DFT results

At the harmonic transition-state theory on r2SCAN+rVV10//rev-vdW-DF2 level, MoOF4* dissociation to MoOF3* + F* on CH3/Mo(110) with 7.1 CH3 species/nm² (in-plane cell area 1.12 nm²) (remark: the same calculation in rev-vdW-DF2 missed its lab check on clean surfaces' barriers; the layer rearranges into a higher form than its reference, and a lower one may exist; the barrier may be too high, as the path starts above the reactants' lowest state; may be too fast, as any rise to the separated fragments isn't counted) shows a base-10 logarithm of the forward reaction rate constant in s⁻¹ at 200 °C of 8.5, a base-10 logarithm of the forward reaction rate constant in s⁻¹ at 300 °C of 9.2 and a base-10 logarithm of the forward reaction rate constant in s⁻¹ at 400 °C of 9.8.